## Si(100)-(2×1), with one Cl on each dimer atom, N atom (bonded to 2 Si of the surface) of reacted NF3 (split into N (on Si) and 3 × F (on Si)), coverage 0.85 per nm²
PBEsol ΔSCF on r2SCAN+rVV10 geometries results
remark: not checked against measurements; other products may be lower
N 1s BE shift from N with 3 bonded F neighbors in NF3 vapor: -12.70 eV

## adsorbate-free Ir (111) facet, N atom (in C2H6NSi; bonded to 2 C and Si) of reacted SiH3(NMe2) (split into C2H6NSi (on Ir) and 3 × H (on Ir)), 0.98 nm⁻² coverage
PBEsol ΔSCF on r2SCAN+rVV10 geometries results
remark: not checked against measurements; other products may be lower
core-level N 1s binding-energy shift (relative to N bonded to 2 C and Si in gaseous SiH3(NMe2), after adding the adsorbate-free surface's work function): -0.13 eV

## (101)-oriented α-cristobalite SiO2 with surface concentrations of 2.4 × 10¹⁴ OSi(CH3)3/cm² and 2.4 × 10¹⁴ OH/cm², N atom (in F2N; bonded to 2 F, and to C of the surface) of reacted NF3 (split into CH3F2N (with CH3 from the slab, with no bond to the surface) and F (on Si)), 0.61 nm⁻² coverage
HSE06 ΔSCF on r2SCAN+rVV10 geometries results
remark: not checked against measurements; one of several forms of this termination; other products may be lower; less sure, as electrons probably drifted into a level that the hole pulls down
N 1s BE shift from N with 3 bonded F neighbors in NF3 vapor: -5.39 eV

## wurtzite GaN [P63mc], Ge on Ga's site next to interstitial N, charge 0, atom: N with 1 Ge at 1.90 Å and 3 Ga at 1.98 to 1.99 Å, 1.9 Å from the defect
HSE06 ΔSCF on r2SCAN geometries results
remark: such values missed their lab check
E_B(N 1s) − E_B(N 1s, perfect crystal): 0.52 eV

## clean (-111)-oriented monoclinic HfO2 surface, N atom (bonded to 2 C and Si, and to Hf of the surface; one of 2 alike) of intact adsorbed SiMe2(NMe2)2, 0.76 nm⁻² coverage
HSE06 ΔSCF on r2SCAN+rVV10 geometries results
remark: not checked against measurements; at best metastable, as a reacted form is lower
N 1s binding energy shift relative to N bonded to 2 C and one Si in gas-phase SiMe2(NMe2)2: 0.92 eV

## bare Cu(111), N atom (bonded to 3 Cu of the surface) of adsorbed atomic N, coverage 1.14 per nm²
r2SCAN ΔSCF on r2SCAN+rVV10 geometries results
remark: not checked against measurements
ΔE_B(N 1s) relative to N bound to 3 H in NH3(g), with the adsorbate-free work function φ added to the Fermi-referenced E_B: -5.06 eV
initial-state N 1s CLS vs N bonded to 3 H in NH3(g), after adding Φ of the adsorbate-free surface: 1.34 eV
screening contribution to the N 1s binding energy shift with respect to N bound to 3 H in gaseous NH3, with the work function of the adsorbate-free surface added: -6.40 eV

## beta-N4Si3, interstitial Ir, charge -1, atom: N with 3 Si at 1.73 to 1.82 Å and 1 Ir at 2.15 Å, 2.2 Å from the defect
r2SCAN ΔSCF results
remark: such values missed their lab check
N 1s XPS chemical shift vs. the equivalent site in the defect-free crystal: -0.29 eV
N 1s core-level shift with respect to the site-averaged pristine bulk value: -0.19 eV
N 1s BE shift due to initial-state effects, relative to the same lattice site in the pristine bulk: 0.20 eV
final-state relaxation contribution to the N 1s BE shift from the perfect-lattice value at the same site: -0.49 eV

## clean RuAl(110) slab, N atom (bonded to 2 C and Ti, and to Ru of the surface; one of 2 alike) of intact adsorbed Ti(NMe2)4, 1.00 nm⁻² coverage
PBEsol ΔSCF on r2SCAN+rVV10 geometries results
remark: not checked against measurements
ΔE_B(N 1s) vs. gas-phase Ti[N(CH3)2]4 (N bonded to 2 C and Ti) after adding Φ of the adsorbate-free surface to the Fermi-referenced E_B: 0.51 eV

## wurtzite AlN [P63mc], O on N's site next to a vacancy of N, charge -2, atom: N with 4 Al at 1.83 to 1.91 Å, 3.2 Å from the defect
HSE06 ΔSCF on r2SCAN geometries results
remark: such values missed their lab check
E_B(N 1s) − E_B(N 1s, perfect crystal): -1.44 eV

## hydroxylated α-Al2O3 (0001) facet with bridge-bonded OH at a surface concentration of 15.3/nm², N atom (in C6H6N; bonded to H and C, and to 2 Al of the surface; donating 2 H bonds to O) of the adsorbed product of the step OH* + aniline → NHPh* + H2O, 0.73 nm⁻² coverage
HSE06 ΔSCF on r2SCAN+rVV10 geometries results
remark: not checked against measurements; the product may have lower forms
ΔBE(N 1s) vs. N bonded to 2 H and C in C6H5NH2(g): -3.72 eV

## Si3N4/Si(001), N atom (bonded to 1 H at 1.02 Å and 2 Si at 1.70 to 1.72 Å; at the interface) in a stack
PBEsol ΔSCF on HSE06 geometries results
remark: atoms' shifts narrowly missed their lab check; one small model of the interface
N 1s XPS peak shift towards higher binding energy from the average position inside the amorphous Si3N4: -0.51 eV
initial-state ΔBE(N 1s) vs. mean line in the a-Si3N4 interior: -0.31 eV
N 1s binding-energy shift due to final-state effects (reference: average line inside the amorphous Si3N4 film): -0.20 eV

## Si3N4/GaN structure with polar interfaces, N atom (bonded to 2 Si at 1.72 to 1.73 Å and 1 Ga at 1.95 Å; 1.3 Å into the amorphous Si3N4 from the interface at the Ga face (0001) of GaN) in a stack
PBEsol ΔSCF on HSE06 geometries results
remark: atoms' shifts narrowly missed their lab check; one small model of the interface; includes this model's interface dipole
N 1s core-level shift with respect to the mean binding energy in the GaN interior: -0.27 eV
N 1s BE shift due to initial-state effects, relative to the average BE inside the GaN: -0.84 eV
final-state term of ΔE_B(N 1s) relative to the mean line in the GaN interior: 0.57 eV

## a-InGaZnO4 functionalized with OH at 6.9 groups/nm², N atom (bonded to 2 H and N; accepting an H bond from O) of intact adsorbed N2H4, 0.86 nm⁻² coverage
HSE06 ΔSCF on r2SCAN+rVV10 geometries results
remark: not checked against measurements; one small patch, and a learned potential made the glass; the surface is metastable, as it has a lower form
ΔE_B(N 1s) relative to N coordinated by 2 H and one N in N2H4 gas: -1.06 eV

## clean CoSi2(111) surface with Si–Co–Si trilayer termination, N atom (bonded to 2 C and Si, and to Si of the surface) of intact adsorbed SiH3(NEt2), 0.91 nm⁻² coverage
RPBE ΔSCF on r2SCAN+rVV10 geometries results
remark: not checked against measurements; at best metastable, as a reacted form is lower
core-level N 1s binding-energy shift (relative to N bonded to 2 C and Si in gaseous SiH3(NEt2), after adding the adsorbate-free surface's work function): 0.67 eV

## Ru(0001), with a quarter layer of O in hcp hollows (2×2), N atom (bonded to 2 C and Ti; one of 2 alike) of intact adsorbed Ti(NMe2)4, coverage 0.99 per nm²
r2SCAN ΔSCF on r2SCAN+rVV10 geometries results
remark: not checked against measurements
ΔE_B(N 1s) vs. gas-phase Ti[N(CH3)2]4 (N bonded to 2 C and Ti) after adding Φ of the adsorbate-free surface to the Fermi-referenced E_B: 0.50 eV
initial-state part of the N 1s shift (relative to N bonded to 2 C and Ti in gaseous Ti(NMe2)4, after adding the adsorbate-free surface's work function): 2.26 eV
final-state (screening) part of the N 1s shift (relative to N bonded to 2 C and Ti in gaseous Ti(NMe2)4, after adding the adsorbate-free surface's work function): -1.76 eV

## p(2×1)-O/Mo(110) (0.5 ML, threefold hollow), N atom (bonded to H and 2 C, and to Mo of the surface; donating an H bond to O) of intact adsorbed HNMe2, 0.89 nm⁻² coverage
RPBE ΔSCF on r2SCAN+rVV10 geometries results
remark: not checked against measurements
core-level N 1s binding-energy shift (relative to N bonded to H and 2 C in gaseous HNMe2, after adding the adsorbate-free surface's work function): 0.04 eV

## clean NiSi(010) surface (indexed in Pnma with b as the shortest axis), N atom (bonded to O, and to Si and Ni of the surface) of intact adsorbed NO, 0.89 nm⁻² coverage
r2SCAN ΔSCF on r2SCAN+rVV10 geometries results
remark: not checked against measurements; the thin slab distorts; the surface is metastable, as it has a lower form; at best metastable, as a reacted form is lower
ΔE_B(N 1s) relative to N bound to 3 H in NH3(g), with the adsorbate-free work function φ added to the Fermi-referenced E_B: -2.92 eV
initial-state N 1s CLS vs N bonded to 3 H in NH3(g), after adding Φ of the adsorbate-free surface: 2.67 eV
screening contribution to the N 1s binding energy shift with respect to N bound to 3 H in gaseous NH3, with the work function of the adsorbate-free surface added: -5.59 eV

## SiO2/GaN structure with polar interfaces, N atom (bonded to 4 Ga at 1.89 to 2.17 Å; 1.9 Å from the defect's centre; 1.2 Å into the GaN from the interface at the Ga face (0001) of GaN) at a Ga dangling bond (backed by three N) (charge +1; 1.1 Å into the GaN from the interface at the Ga face (0001) of GaN) in a stack
HSE06 ΔSCF results
remark: atoms' shifts narrowly missed their lab check; one small model of the interface
N 1s XPS chemical shift relative to the average binding energy inside defect-free GaN: 1.11 eV

## adsorbate-free W (110) facet, N atom (in C5H16NSi2; bonded to H and 2 Si, and to W of the surface) of reacted SiMe3(NHSiMe3) (split into C5H16NSi2 (on W) and CH3 (on W)), 0.88 nm⁻² coverage
RPBE ΔSCF on r2SCAN+rVV10 geometries results
remark: not checked against measurements; other products may be lower
core-level N 1s binding-energy shift (relative to N bonded to H and 2 Si in gaseous SiMe3(NHSiMe3), after adding the adsorbate-free surface's work function): -0.07 eV

## monoclinic ZrO2 [P21/c], N on O's site next to Si on Zr's site, charge -1, on the O site with 4 Zr at 2.15 to 2.27 Å, atom: N with 1 Si at 1.75 Å and 3 Zr at 2.25 to 2.34 Å, part of the defect
HSE06 ΔSCF on r2SCAN geometries results
remark: such values missed their lab check
ΔE_B(N 1s) relative to N_O (q = -1): 0.60 eV

## hydroxylated bixbyite In2O3(111) surface with 3.4 bridging OH groups per nm², N atom (in C9H24HfN3; bonded to 2 C and Hf; accepting an H bond from O) of the adsorbed product of the step O-H* + Hf(NEtMe)4 → O-Hf(NEtMe)3* + HNEtMe, 0.56 nm⁻² coverage
r2SCAN ΔSCF on r2SCAN+rVV10 geometries results
remark: not checked against measurements; the product may have lower forms; less sure, as electrons probably drifted into a level that the hole pulls down
XPS chemical shift of N 1s referenced to N bonded to 2 C and one Hf in TEMAHf vapor: -0.89 eV
N 1s final-state shift vs. N bonded to 2 C and Hf in TEMAHf vapor: -0.86 eV